First-principles data

Compound	System	Method	Remark	off-center displacement of Au [angstrom]
Ge	substitutional Au, defect charge of -1	DFT (r2SCAN)	rough, as its electronic state depends on the k-points	0.04